DFT results

| compound | symmetry | system | experimental value | method | remark | effective mass of electrons [m0] |
|---|---|---|---|---|---|---|
| ordered InSe0.75S0.25 | P3m1, #156 | - | - | PBEsol+D3 | doubtful: the gap is so narrow that the bands may be inverted | 0.06 |
| GaScBN3 | P3m1, #156 | - | - | PBE | - | 0.27 |
| plumbous oxide | Cmce, #64 | - | - | rev-vdW-DF2 | - | 0.28 |
| 14H-carborundum | - | (10-10) in-plane biaxial strain of +3%, no out-of-plane cell relaxation | unstrained SiC (phase not stated): electron mass 0.6 m_e | PBEsol | - | 0.45 |
| α-selenium(I) bromide | - | (010) biaxial strain, ε = -0.8% | - | rev-vdW-DF2 | - | 0.65 |
| ordered Ge0.7Si0.3 | R3m, #160 | (10-10) in-plane biaxial strain of +1.6%, no out-of-plane cell relaxation | - | GFN1-xTB (tight binding) | doubtful: the gap is so narrow that the bands may be inverted | 0.35 |
| MgSiO3 | C2/m | - | - | PBEsol | - | 0.39 |
| Mg2SnGeO6 | R3 | - | - | PBEsol | - | 0.31 |
| Al3Ta3N8 | Pm, #6 | - | - | PBEsol | doubtful | 2.71 |
| ordered Ga0.25Al0.75As0.25Sb0.75 | Cm, #8 | (100) biaxial strain, ε = -2% | - | GLLB-SC | doubtful | 0.11 |
| PbCaSb4O12 | P-31m, #162 | - | - | r2SCAN | - | 0.41 |
| strontium tin oxide | P63mc, #186 | - | - | r2SCAN | - | 0.38 |